We ran HSE on AgCu2AsTe4 in I-42m (+1.6% biaxial strain in the (001) plane) (remark: doubtful) and found that its computed band gap is 0.28 eV.
We ran HSE on CsNbRb2Se3Te in Cm (under uniaxial strain of +1% in the [010] direction) and found that its computed band gap is 2.63 eV.
We ran DD-r²SCANH+SOC on CaInLiS3 in C2/m and found that its computed band gap is 2.91 eV.
We ran TM on AlB2-type B2Hf in P6/mmm ([11-20] axis strained by +3%, remaining dimensions unchanged) and found that its computed band gap is 0.00 eV. Measurements on unstrained B2Hf (P6/mmm) find a band gap of 0 eV (a metal, no gap).
We ran HSEsol on Mg3O4Zn in C2/m (under an applied pressure of 3 GPa) and found that its computed band gap is 5.18 eV.
When Sc2TeS in R3m (-1% biaxial strain in the (11-20) plane) is calculated with vdW-DF, the computed band gap is 0.00 eV.
We ran HSE on YPb2BiO6 in C2/m and found that its computed band gap is 2.64 eV.
When KLiTe in P4/nmm is calculated with HSE, the computed band gap is 3.29 eV.